{"compound": "CaNiAsN", "space_group": "P4/nmm", "method": "BEEF-vdW", "DOS within ~0.2 eV of EF [states/eV per atom]": 0.465}
{"compound": "beta1-trinickel silicide", "method": "WC", "DOS within ~0.2 eV of EF [states/eV per atom]": 0.555, "Fermi velocity averaged over the Fermi surface [10⁵ m/s]": 1.506}
{"compound": "TaRhIrAl", "space_group": "Pmmm", "method": "DFT (PBEsol)", "DOS within ~0.2 eV of EF [states/eV per atom]": 0.715, "Fermi velocity averaged over the Fermi surface [10⁵ m/s]": 3.979, "Hill shear modulus [GPa]": 79.81, "Hill-averaged Young's modulus [GPa]": 216.4, "Hill-averaged Poisson ratio": 0.356, "longitudinal wave velocity of the polycrystalline aggregate [km s⁻¹]": 5.024}
{"compound": "TaAl2", "space_group": "Cmmm", "method": "hybrid DFT (HSE06)", "DOS within ~0.2 eV of EF [states/eV per atom]": 0.341}
{"compound": "MgScPt", "space_group": "Cmcm", "method": "hybrid DFT (HSE06)", "DOS within ~0.2 eV of EF [states/eV per atom]": 0.490}
{"compound": "IrAu3", "space_group": "Pm-3m", "system": "on the lattice of IrPd3", "method": "WC", "remark": "doubtful", "DOS within ~0.2 eV of EF [states/eV per atom]": 0.749}
{"compound": "Y3PdAg2", "space_group": "P-3m1", "system": "on the lattice of Y3PdZn2", "method": "r²SCAN+SOC", "DOS within ~0.2 eV of EF [states/eV per atom]": 0.604}
{"compound": "BaIrAs2", "space_group": "R-3m", "method": "r²SCAN+SOC", "DOS within ~0.2 eV of EF [states/eV per atom]": 0.472, "Fermi velocity averaged over the Fermi surface [10⁵ m/s]": 4.493}
{"compound": "In2GeO", "space_group": "I-42d", "method": "SOGGA", "DOS within ~0.2 eV of EF [states/eV per atom]": 0.103}
{"compound": "In5N2PAs2", "space_group": "R3m", "method": "HSEsol", "DOS within ~0.2 eV of EF [states/eV per atom]": 0.085}
{"compound": "ZrBiSe", "space_group": "Immm", "system": "on the lattice of ZrSbSe", "method": "DFT (r2SCAN)", "DOS within ~0.2 eV of EF [states/eV per atom]": 0.211}
{"compound": "Ga2NP", "space_group": "R3m", "system": "-2% uniaxial strain along [1-100]", "method": "hybrid DFT (HSE06)", "DOS within ~0.2 eV of EF [states/eV per atom]": 0.037}